DFT results

Task: estimate the r²SCAN result for HgInAsSe in R3m.
Answer: formation enthalpy -0.35 eV atom⁻¹

Task: estimate the r2SCAN+rVV10 result for a (21-1)-oriented Na3HgBi surface in P21/m.
Answer: E_vac − EF 3.03 eV